Computed values

gaseous WF(NH2), name: amidofluorotungsten
functional: PBE0-D3(BJ)//ωB97X-D3(BJ)
remark: not checked against measurements; a ground state's spin is unsure; this method's vertical and adiabatic electronic energies are in an impossible order, so at least one is poor
adiabatic electron affinity (AEA): 0.88 eV

otherwise H-covered Si(110), band of the Si-H stretch of SiH bonded to three Si (2 modes per cell) at the reacting site before the step Br* + H* → HBr(g) (at two bonded surface atoms (Ge-Br and Ge-H)), 1.3 nm² cell
functional: r2SCAN+rVV10
remark: not checked against measurements
infrared intensity per cell for polarization perpendicular to the surface: 11 km/mol

zincblende Si0.5Ge0.5 (F-43m), Ta-on-Si substitution, an ordered alloy, charge 0, spin 1/2, about D2d symmetry, nucleus: Ta with 4 Ge at 2.53 Å, part of the defect and with the most spin
functional: hybrid DFT (HSE06)
remark: transition-metal guests' couplings missed their lab check; the orbital term is left out, and may be large; the isotropic part lacks core polarization; in a test radical the isotropic part was over 25% off the all-electron value
tantalum-181 axial hyperfine constant (A∥ − a)/2: -47.1 MHz

Si-H bond cleavage in Si(SiH3)3-H (Si cluster model) by aqueous HF, 6 additional explicit H₂O, etchant at 1 mol L⁻¹, associative reaction path
functional: B3LYP-D4/C-PCM
remark: this method missed its lab check
Gibbs free energy rise ΔG (25 °C, between the two barrier-defining points of ωB97M-V): 111.3 kJ/mol

(Mg, Sn)-codoped w-GaN with Mg on 12.5% and Sn on 12.5% of cation sites, stress-free, single Ga36Mg6Sn6N48 special quasirandom structure, lowest-barrier path found without constraints for polarization reversal in 48 formula units
functional: r2SCAN+rVV10
VTS per cation: 24.38 Å³
c/a ratio at the transition state: 1.635
calculated energy band gap (at the transition state): 1.25 eV

RuAl (ruthenium aluminide) (Pm-3m), vacancy-assisted Ta migration, Ta_Ru + V_Ru start, lowest-energy pair with Ta on the Al site, rich limits from the elemental phases or spontaneous vacancy formation, competing phases ignored
functional: PBEsol on r2SCAN geometries
remark: the same calculation in r2SCAN missed its lab check; an upper bound; diffusion in real samples may be far faster
diffusion activation energy at the equilibrium vacancy concentration under Ru-rich conditions: 3.90 eV
diffusion activation energy at the equilibrium vacancy concentration under Al-rich conditions: 2.65 eV

gas-phase abstraction W((CH3)3CN)2(N(CH3)2)2 + H → W(CH3C(CH2)(CH3)N)((CH3)3CN)(N(CH3)2)2 + H2
functional: transition-state theory with Eckart tunneling on ωB97M-V//ωB97X-D3(BJ)
remark: not checked against measurements
log10 P_rxn (per collision, T = 100 °C, high-pressure limit): -7.1
log10 P_rxn (per collision, T = 200 °C, high-pressure limit): -6.0
log10 P_rxn (per collision, T = 300 °C, high-pressure limit): -5.2
log10 P_rxn (per collision, T = 400 °C, high-pressure limit): -4.7

reaction AlCpCl2* → AlCl2* + (Cp)* on Al/Cu-terminated η2-CuAl(001) (axes b < c < a)
functional: r2SCAN+rVV10//rev-vdW-DF2
remark: the same calculation in rev-vdW-DF2 missed its lab check
energy barrier for the surface reaction from the adsorbed initial state: 0.83 eV
saddle-point energy with respect to the gaseous reactant: -1.45 eV

amorphous Ga2O3, Ga atom (with a share of the trapped electrons; neighbours O at 1.89, 1.90 and 1.90 Å; nearest metal Ga at 2.45 Å; 1.54 Å from the defect) at an O vacancy holding one H (charge -1; as H on metal; the missing O was bonded to 3 Ga; nearest metals Ga at 1.5 Å, Ga at 1.7 Å, Ga at 2.0 Å, Ga at 3.1 Å and Ga at 3.3 Å)
functional: DFT (r2SCAN)
remark: a learned potential made the glass; metals trap two of the electrons
s-electron gain inside the atomic sphere vs. the same atom with no defect: 0.11

Rh (rhodium metal) (Fm-3m), Cu impurity on the (111) surface, unreconstructed stepped (332) slab, type-B close-packed step edge with a triangular microfacet, terraces 12.3 Å across, terrace-adsorbed Cu in the fcc hollow position, 8.0 Å of step per adatom
functional: DFT-PBEsol
remark: converged only to about 0.04 eV
work function change relative to the clean surface: -0.27 eV

wurtzite indium(III) nitride (P63mc), Mg-on-In substitution, defect charge of -1
functional: r2SCAN + T-matrix
remark: not checked against measurements; the defect's scattering is probably a little low; a charged defect's resonance can depend on the cell's size
lowest resonance frequency of phonon scattering from scattering phase shifts, sharp and broad resonances alike: 5.0 THz

Ni (Fm-3m), free-standing 0.47 nm diameter [111] nanowire, 10 atoms per repeat
functional: DFT-PBEsol
remark: a lower magnetic state may have been missed
highest atom-resolved magnetic moment: 0.84 μB
lowest signed atom-resolved magnetic moment (positive along the largest moment): 0.76 μB
net total of the atom-resolved magnetic moments (10-atom cell): 8.06 μB